Calculated properties

* rhombohedral ScCu3AlO6 (space group R3m, no. 160): MACE-MPA-0 (machine-learned potential) lowest zone-centre optic mode frequency (negative when imaginary) 32.84 cm^-1
* CdMg3S3Se (space group Amm2): LAK heat of formation -1.44 eV per atom